Calculated properties

r2SCAN predicts that TiTaWRh [P4mm, tetragonal] has a bandgap calculated with spin–orbit coupling (SOC) of 0.00 eV.

HSE06 gives SnGe7Te8 [R3m] a bandgap calculated with spin–orbit coupling (SOC) of 0.51 eV.

HSE06 predicts that ZrTe₂ [C2/m, monoclinic] has a bandgap calculated with spin–orbit coupling (SOC) of 0.00 eV.

r2SCAN gives CaNiIrGa₂ [I-4m2, tetragonal] a bandgap calculated with spin–orbit coupling (SOC) of 0.00 eV.

r2SCAN gives Pt₂AgAu₄ [P1, triclinic] a bandgap calculated with spin–orbit coupling (SOC) of 0.00 eV.

r2SCAN gives KNa₂OsO₅ [Immm, orthorhombic] a bandgap calculated with spin–orbit coupling (SOC) of 0.00 eV.

r2SCAN predicts that Sr₄GaSn₃ [Pmm2, orthorhombic] has a bandgap calculated with spin–orbit coupling (SOC) of 0.00 eV.

r2SCAN predicts that Ni₃Sb₂ [Ibam, orthorhombic] has a bandgap calculated with spin–orbit coupling (SOC) of 0.00 eV.